Simulation summary

polar orthorhombic (Pca21) Hf0.5Zr0.5O2 with Zn on 6.25% of the cation sites and W on 6.25% of the cation sites, stress-free, one quasi-random Hf14Zr14Zn2W2O64 cell, single domain, axis 1 the long one and 3 along the polarization as counted from fluorite; PBEsol (remark: not checked against measurements); piezoelectric strain constant d33 -2.1 pm/V; piezoelectric strain constant d31 -5.0 pm/V; piezoelectric strain constant d32 -2.0 pm/V; piezoelectric strain constant d15 -3.8 pm/V; piezoelectric strain constant d24 9.3 pm/V; thin-film piezoelectric coefficient d33,f along c, substrate-clamped -4.16 pm/V
Hf0.25Zr0.75O2:Ba (Pca2₁, 3.12% cation-site substitution, 1.56% of O sites vacant for charge balance), stress-free, one quasi-random Zr24Hf7BaO63 cell, single domain, axis 1 the long one and 3 along the polarization as counted from fluorite; LDA (remark: not checked against measurements); piezoelectric strain constant d33 -3.6 pm/V; piezoelectric strain constant d31 -0.5 pm/V; piezoelectric strain constant d32 -3.7 pm/V; piezoelectric strain constant d15 -1.9 pm/V; piezoelectric strain constant d24 7.9 pm/V; thin-film piezoelectric coefficient d33,f along c, substrate-clamped -4.98 pm/V
cation–anion codoped Pca2₁ ZrO2 (Al on 6.25% of cation sites, Cl on 3.12% of anion sites), stress-free, one quasi-random Zr30Al2O62Cl2 cell, single domain, axis 1 the long one and 3 along the polarization as counted from fluorite; PBEsol (remark: not checked against measurements; uncertain, as one strain is very soft); piezoelectric strain constant d33 -2.9 pm/V; piezoelectric strain constant d31 -6.7 pm/V; piezoelectric strain constant d32 -3.6 pm/V; piezoelectric strain constant d15 -7.4 pm/V; piezoelectric strain constant d24 7.9 pm/V
wurtzite GaN in which Ca replaces 18.8% of the cations and 6.25% of the N sites are left vacant for charge compensation, stress-free, one quasi-random Ga39Ca9N45 cell, single domain; LDA (remark: the same calculation in r2SCAN+rVV10 missed its lab check; the gap is narrow, which makes responses unsure); piezoelectric strain constant d33 7.2 pm/V; piezoelectric strain constant d31 -3.3 pm/V; piezoelectric strain constant d15 -5.5 pm/V; thin-film piezoelectric coefficient d33,f along c, substrate-clamped 4.82 pm/V
polar orthorhombic (Pca21) HfO2 with Ga on 9.38% of the cation sites and V on 9.38% of the cation sites, stress-free, one quasi-random Hf26Ga3V3O64 cell, single domain, axis 1 the long one and 3 along the polarization as counted from fluorite; PBEsol (remark: not checked against measurements; uncertain, as one strain is very soft; functionals disagree widely); piezoelectric strain constant d33 -1.0 pm/V
wurtzite-type GaN with magnesium substituted on 37.5% and molybdenum on 12.5% of the cation sites, stress-free, one quasi-random Ga24Mg18Mo6N48 cell, single domain; HSE06 (remark: the same calculation in r2SCAN+rVV10 missed its lab check); piezoelectric strain constant d33 8.8 pm/V; piezoelectric strain constant d31 -2.8 pm/V; piezoelectric strain constant d15 -2.9 pm/V; thin-film piezoelectric coefficient d33,f along c, substrate-clamped 6.40 pm/V
polar orthorhombic (Pca21) HfO2 with Al on 6.25% of the cation sites and W on 3.12% of the cation sites, stress-free, one quasi-random Hf29Al2WO64 cell, single domain, axis 1 the long one and 3 along the polarization as counted from fluorite; r²SCAN (remark: not checked against measurements; uncertain, as one strain is very soft); piezoelectric strain constant d33 -3.4 pm/V; piezoelectric strain constant d31 -14.9 pm/V; piezoelectric strain constant d32 -1.9 pm/V; piezoelectric strain constant d15 -11.9 pm/V; piezoelectric strain constant d24 6.4 pm/V
wurtzite Zn0.67Mg0.33O with La on 4.17% of the cation sites and compensating vacancies on 2.08% of the cation sites, stress-free, one quasi-random Zn29Mg16La2O48 cell, single domain; r2SCAN+rVV10 (remark: this method missed its lab check); piezoelectric strain constant d33 18.8 pm/V; piezoelectric strain constant d31 -7.9 pm/V; piezoelectric strain constant d15 -11.0 pm/V; thin-film piezoelectric coefficient d33,f along c, substrate-clamped 9.90 pm/V